Computed values

| Compound | Space group | Functional | Result |
|---|---|---|---|
| K2AcIO6 | Fm-3m, cubic | DFT (r2SCAN) | electron density of states mass 1.1 m_e; effective density of conduction states at 300 K 2.9e+19 per cm³; distance to the next conduction band 2.97 eV; hole mass 3.0 m_e; hole density of states mass 12 m_e; effective density of valence states at 300 K 1e+21 per cm³ |
| Y3CoC4 | P-1 | DFT (r2SCAN) | formation energy -0.3 eV per atom |
| Sc3OS | Cmcm, orthorhombic | DFT (r2SCAN) | field gradient Vzz (O) 1.57 ×10²¹ V/m²; field gradient's asymmetry (O) 0.80; quadrupole coupling size (O) 0.974 MHz; highest NQR line (O) 0.266 MHz; field gradient Vzz (S) -1.83 ×10²¹ V/m²; field gradient's asymmetry (S) 0.02 |
| BaSrPH | Amm2, orthorhombic | r2SCAN+rVV10 shifted to the HSE06 gap | refractive index at long wavelengths 2.54; electronic permittivity 6.46; refractive index at 589 nm 3.01; birefringence at long wavelengths 0.072; birefringence at 589 nm 0.116; onset of direct absorption at 1 per μm 1.92 eV |
| LaY3Co8 | R3m | DFT (r2SCAN) | resistivity times mean free path along worst axis 32.1 ×10⁻¹⁶ Ω m²; spin polarisation of current 36 % |
| Pd3Cu6Au | P21/m, monoclinic | DFT (r2SCAN) | formation energy -0.1 eV per atom |
| C24H24I2S2Si2 | P-1 | r2SCAN+rVV10 | elastic constant (C44) 6.9 GPa; elastic constant (C55) 2.6 GPa; elastic constant (C66) 7.3 GPa; elastic constant (C14) 0.4 GPa; elastic constant (C15) 1.2 GPa; elastic constant (C16) -2.1 GPa |
| Rb2NaOBr | P4/mmm, tetragonal | r2SCAN+rVV10 | formation energy -1.5 eV per atom |